[r²SCAN] Ta-Cr compound TaCr (Pm-3m): calculated density = 13.22 g/cm^3, average nearest-neighbour interatomic distance = 2.669 Å, cell length a = 3.082 Å, mean bond length between the Cr site and its 8 nearest neighbours = 2.669 Å
[r²SCAN] zirconium niobium tungsten nitride Zr3Nb2WN6 (P3m1): calculated density = 8.988 g/cm^3, average nearest-neighbour interatomic distance = 2.211 Å, cell length a = 3.041 Å, unit-cell edge length c = 16.78 Å, mean bond length between the W site and its 6 nearest neighbours = 2.181 Å
[HSE06] Ca2SeH2 (I4/mmm): calculated density = 3.169 g/cm^3, average nearest-neighbour interatomic distance = 2.456 Å, cell length a = 3.749 Å, unit-cell edge length c = 12.02 Å, mean bond length between the Ca site and its 4 nearest neighbours = 2.282 Å
[r²SCAN] Co-Ni-Pd compound CoNiPd (Imm2): calculated density = 10.14 g/cm^3, average nearest-neighbour interatomic distance = 2.523 Å, cell length a = 2.601 Å, b-axis lattice constant = 3.589 Å, unit-cell edge length c = 7.862 Å, mean bond length between the Pd site and its 12 nearest neighbours = 2.598 Å
[PBEsol] CSi3 (P-3m1): calculated density = 2.756 g/cm^3, average nearest-neighbour interatomic distance = 2.017 Å, cell length a = 3.372 Å, unit-cell edge length c = 11.79 Å, mean bond length between the C site and its 4 nearest neighbours = 1.991 Å
[r²SCAN] Zn3Se2S (Cmc2_1): calculated density = 4.940 g/cm^3, average nearest-neighbour interatomic distance = 2.375 Å, cell length a = 11.81 Å, b-axis lattice constant = 6.812 Å, unit-cell edge length c = 6.455 Å, mean interatomic distance between sulfur and its 4 nearest neighbouring atoms = 2.339 Å
[r²SCAN+D3(BJ)] HfSi2S6 (P-31m): calculated density = 3.955 g/cm^3, average nearest-neighbour interatomic distance = 2.341 Å, cell length a = 5.908 Å, unit-cell edge length c = 5.930 Å, mean interatomic distance between silicon and its 6 nearest neighbouring atoms = 2.318 Å, mean interatomic distance between hafnium and its 6 nearest neighbouring atoms = 2.524 Å
[r²SCAN] zirconium tantalum aluminum carbide ZrTaAlC (P-3m1): calculated density = 8.209 g/cm^3, average nearest-neighbour interatomic distance = 2.394 Å, cell length a = 3.198 Å, unit-cell edge length c = 14.21 Å, minimum nearest-neighbour distance for Al = 2.884 Å
[r²SCAN] Pb2Be2SSe3 (P3m1): calculated density = 5.815 g/cm^3, average nearest-neighbour interatomic distance = 2.444 Å, cell length a = 3.820 Å, unit-cell edge length c = 15.85 Å, mean bond length between the Pb site and its 4 nearest neighbours = 2.907 Å
[r²SCAN] Ba4PoTe3 (Pm-3m), (001) biaxial strain, ε = +2.4%: calculated density = 5.083 g/cm^3, average nearest-neighbour interatomic distance = 3.527 Å, shortest Ba nearest-neighbour distance = 3.527 Å, maximum distance from Ba to its first-shell neighbors = 3.634 Å, perpendicular strain ε⊥ along the (001) normal = -0.615 %
[r²SCAN] Ti-Ta-Re-Mo compound TiTaRe2Mo4 (R-3m): calculated density = 13.13 g/cm^3, average nearest-neighbour interatomic distance = 2.704 Å, cell length a = 4.450 Å, unit-cell edge length c = 21.79 Å, mean bond length between the Re site and its 8 nearest neighbours = 2.725 Å
[r²SCAN] SO3 (P6_322): calculated density = 4.466 g/cm^3, average nearest-neighbour interatomic distance = 1.697 Å, cell length a = 4.218 Å, unit-cell edge length c = 3.863 Å, mean bond length between the S site and its 6 nearest neighbours = 1.697 Å [experiment: SO3 (gamma, Pna21): density = 2290 kg/m³, or 2.29 g/cm³ (263 K)]